{"formula": "tetragonal O12 Te10 Th11", "sg": "I4/mmm, no. 139", "xc": "HSE06", "calculated direct band gap [eV]": 0.93}
{"formula": "rhombohedral B1 La1 O3", "sg": "R-3c, no. 167", "xc": "r2SCAN", "calculated direct band gap [eV]": 5.10}
{"formula": "rhombohedral Dy1 O2 Tl1", "sg": "R-3m, no. 166", "xc": "HSE06", "remark": "4f levels left out", "calculated direct band gap [eV]": 2.34, "calculated electronic band gap E_g with SOC included [eV]": 2.14}
{"formula": "orthorhombic Ag1 Br3 Cs2", "sg": "Pnma, no. 62", "xc": "HSE06", "calculated direct band gap [eV]": 4.10, "calculated electronic band gap E_g with SOC included [eV]": 4.01}
{"formula": "triclinic Bi2 C2 K1 Na2 O13 Rb1 Si2", "sg": "P-1, no. 2", "xc": "HSE06", "calculated direct band gap [eV]": 5.08}
{"formula": "Cs2GeSe3", "sg": "P21/c", "xc": "r2SCAN+rVV10", "calculated direct band gap [eV]": 2.07}
{"formula": "monoclinic Ag4 Au2 Ga3 In3 O12", "sg": "C2/m, no. 12", "xc": "HSE06", "calculated direct band gap [eV]": 2.30, "calculated electronic band gap E_g with SOC included [eV]": 1.31, "crystal density [g/cm^3]": 8.12, "energy above the convex hull of competing phases [meV/atom]": 49}
{"formula": "monoclinic La3 O10 Ti2 Y1", "sg": "Pm, no. 6", "xc": "HSE06", "calculated direct band gap [eV]": 5.22}